Simulation summary

A (110) slab of orthorhombic CsO [Cmce] (10.6 Å film) was studied in HSE12s, where its electron affinity χ equals 0.72 eV.

Within DFT-r2SCAN, a (100) slab of tetragonal Cs₂AgAuCl₂Br₄ [I4/mmm] (11.3 Å film) is found to have an electron affinity χ of 5.31 eV.